When ordered BaAs2.5P0.5 in Cm is calculated with GGA-PBEsol, the V/N is 26.5 Å^3/atom. When Y2Sc4InGaC2 in I4/mmm is calculated with r²SCAN, the formation enthalpy is -0.77 eV/atom. When a (100)-oriented surface of Au-Ag-In compound AuAg2In in I-4m2 (4.2 Å thick film) is calculated with WC (remark: doubtful: it includes the strain energy of another functional's geometry), the E_surf is 1.08 J/m2. We ran HSE on WRu3CoSi5 (tungsten ruthenium cobalt silicide) in P4mm and found that its density of states within about 0.4 eV of the Fermi energy is 0.344 states/eV per atom. We ran HSE on a (010) thin film of Ti-Ru-Al compound TiRu3Al2 (around 13 Å thick, {110} surface in the parent cubic setting, substitutional Ga on the outermost Al sites) and found that its density of states within about 0.2 eV of the Fermi energy is 0.464 states/eV per atom. We ran HSE03 on Sc substituting for Zr in Zr2RuPt3Si4 in P-4m2 (1 in 8) and found that its density of states within about 0.4 eV of the Fermi energy is 0.303 states/eV per atom. When a Cu-on-Ru substitution in EuRu2P2 (europium ruthenium phosphide) in I4/mmm (1 out of 10) is calculated with r²SCAN (remark: doubtful: it relaxed to a cell whose proportions differ from the given one's by over 8%), the density of states within about 0.4 eV of the Fermi energy is 0.970 states/eV per atom, the electron spin polarization in an energy window around E_F is 62.29 %, the cell spin magnetic moment is 34.96 Bohr magnetons and the max. atomic spin moment m_s is 6.870 Bohr magnetons. When KNaSmTaO5 (100) in P4/nmm (5.7 Å thick film) is calculated with r²SCAN, the magnetic moment is 0.56 Bohr magnetons per atom.